DFT results

Formula; Space group; Case; Method; Remark; Result
amorphous SiO2 surface with 4.1 OH groups per nm²; -; "band of the antisymmetric Si-C stretch of CH3 bonded to Si (mixed with the skeletal bend at Si bonded to two C and two O; rock of CH3 bonded to Si; one mode per cell) at the reacting site after the step O-H* + O-SiMe2(NMe2)* → (O)2SiMe2* + HNMe2 (earlier: SiMe2(NMe2)2 binds at O-H and loses NMe2 as HNMe2), cell area 1.5 nm²"; r²SCAN+rVV10; "one small patch, and a learned potential made the glass; the product may have lower forms"; weight of the assigned motion in the band 50 %
monoclinic HfO2; P21/c; Lu on Hf's site next to Ti on Hf's site, charge +1, spin 1, about C1 symmetry, nucleus: Ti with 7 O at 1.82 to 2.22 Å, part of the defect, 2.08 Å from the atom with the most spin; HSE; "transition-metal guests' couplings missed their lab check; much of the isotropic part may be the PAW potential's error; the orbital term is left out, and may be large"; isotropic part of the ⁴⁷Ti hyperfine tensor 1.71 MHz